Computed values

We ran optB86b-vdW on r2SCAN geometries on vacancy-mediated tungsten diffusion in RhSi (rhodium monosilicide) (space group Pnma, no. 62) (Rh-site species + V_Rh pair, cell setting with b < a < c) (remark: the same calculation in r2SCAN missed its lab check; an upper bound) and found that its diffusion activation energy at constant vacancy concentration is 2.42 eV.
We ran rev-vdW-DF2 on Al–hfac bond scission in Al(hfac)* on copper(111), leaving Al* and hfac* (hfac: hexafluoroacetylacetonate) (remark: this method missed its lab check; the top lies below the separated reactants or products) and found that its transition-state energy relative to the adsorbed reactant is 2.08 eV.
We ran rev-vdW-DF2 on the reaction Pt(CH3)3Cp(g) + 8 N2H4(g) → Pt(s) + 8 HCN(g) + 7 H2(g) + 8 NH3(g) (remark: this method missed its lab check, putting depositions too far uphill) and found that its ZPE-uncorrected reaction energy (electronic energies only) is 1.17 eV, its ΔG_rxn (200 °C, each gas at 1 bar) is -10.47 eV, its ΔG_rxn (300 °C, each gas at 1 bar) is -12.42 eV and its ΔG_rxn (400 °C, each gas at 1 bar) is -14.39 eV.
We ran optB86b-vdW on r2SCAN geometries on dissolved Nb in Ni2Si (space group Pnma) (rich limits set by the pure elements or spontaneous vacancies, ignoring other compounds) (remark: the same calculation in r2SCAN missed its lab check) and found that its activation energy for Ni-vacancy-mediated diffusion at equilibrium under Ni-rich conditions, referenced to the most stable site is 3.44 eV and its equilibrium Ea for Ni-vacancy-assisted diffusion from the ground-state site, Si-rich is 1.87 eV.
We ran rev-vdW-DF2 on HCOOH* → COOH* + H* on Rh(111) with 2.5 nm⁻² of preadsorbed N,N'-dimethylacetamidinate (1.57 nm² cell, Me-amd: N,N'-dimethylacetamidinate) (remark: the barrier may be too high, as the path starts above the reactants' lowest state) and found that its carbon-hydrogen distance in the activated complex (bond being broken) is 1.17 angstrom, its magnitude of the TS imaginary frequency with the slab atoms held fixed is 280 cm⁻¹, its transition-state net Bader charge of the adsorbate is -0.30 e and its ZPE difference between transition state and initial state is -0.05 eV.
When the Si(OH)2-O Si-O bond of the ring Si(OH)2O(SiH2O)2 (a strained SiO2 cluster model) cleaved by HF with HCl in water (3 extra explicit H2O, [preassociated etchant] = 1 M, associative mechanism) is calculated with ωB97M-V/SMD//B3LYP-D4 (remark: this method missed its lab check), the gas-phase electronic energy term in the Gibbs free energy barrier ΔG‡ at 25 °C is -29.2 kJ mol⁻¹, the implicit solvation contribution to the free energy barrier at 25 °C is 27.7 kJ mol⁻¹, the ZPE contribution to ΔG‡ at 25 °C is 7.0 kJ mol⁻¹, the ΔH_therm contribution to ΔG‡(25 °C) is 1.0 kJ mol⁻¹ and the entropy term (-TΔS) of the free energy barrier at 25 °C is 52.4 kJ mol⁻¹.
We ran harmonic transition-state theory on rev-vdW-DF2 on the splitting of surface-bound SiH4 into adsorbed SiH3 and one hydrogen adatom on the silicon-terminated (112) face of tetragonal MoSi2 precovered with 6.5 iodine atoms per square nanometer (in-plane cell area 1.24 nm²) (remark: this method missed its lab check on clean surfaces' barriers; the layer has a lower arrangement that the search missed; the surface itself rearranges) and found that its common logarithm of the reaction probability per surface collision from the gas phase at 300 °C, layer blocking not included is -11.7.
We ran rev-vdW-DF2//r2SCAN+rVV10 on the ligand transfer F* + Hacac → acac* + HF, which hands acac to a top Sn atom (originally bonded to 5 O and 1 F) on fluorinated rutile SnO2(110), with 9.3 F per nm² (1.29 nm² cell) (remark: not checked against measurements; sensitive to the slab's thickness) and found that its reaction energy from the separated reactants to the separated products, in the surface's lowest form found is 0.17 eV.
When gaseous Ru(OH)F5 is calculated with PBE0-D3(BJ)//ωB97X-D3(BJ) (remark: the singlet is spin-contaminated, so the true gap may be twice this; spin-contaminated), the singlet–triplet energy difference (singlet minus triplet) is 24.5 kJ mol⁻¹.
When a complex of a tantalum-for-hafnium substitution and a zirconium-for-hafnium substitution (Ta_Hf–Zr_Hf) in polar orthorhombic hafnium dioxide (space group Pca21, no. 29) (charge -1, spin 1, about C1 symmetry, nucleus: O with 2 Hf at 2.03 to 2.10 Å and 1 Zr at 2.16 Å, 3.56 Å from the atom with the most spin) is calculated with DFT-HSE06 (remark: the electron may be partly the host's own), the ¹⁷O Fermi contact term is -5.59 MHz, the uniaxial hyperfine constant b of the oxygen-17 nucleus (A∥ = a + 2b) is -1.23 MHz, the ¹⁷O CQ is 1.66 MHz, the EFG asymmetry parameter η is 0.56, the Voronoi spin population of the atom is 0.029 electrons and the s-projected spin magnetization within the atom's PAW sphere is 0.001 electrons.
We ran r2SCAN ΔSCF on r2SCAN+rVV10 geometries on a C atom (bonded to O and Mo; one of 4 alike) of intact adsorbed Mo(CO)6 on clean hexagonal La2O3(0001) (surface coverage 0.83 nm⁻²) (remark: its lab check passed, but had no case like this; a bond of the surface opens; a little less sure, as it converged slowly) and found that its C 1s core-level binding energy (CLBE, from the surface's pre-adsorption vacuum level, aligned to one measured peak) is 291.11 eV.
We ran HSE06 (partly with r2SCAN force constants) + T-matrix and Boltzmann transport on a zirconium-for-magnesium substitution (Zr_Mg) in rock-salt magnesia (charge state +1, 1 unpaired electron, free-carrier scattering neglected, defect concentration 1 × 10²⁰ cm⁻³, T = 300 K, RTA) (remark: the same calculation in r2SCAN missed its lab check on dopants that give free carriers; the defect's scattering is probably a little low; leaves out scattering by the defect's spin or reorientation) and found that its phonon frequency at 50% thermal conductivity accumulation is 5.8 THz and its Λph at 50% cumulative κph is 26 nm.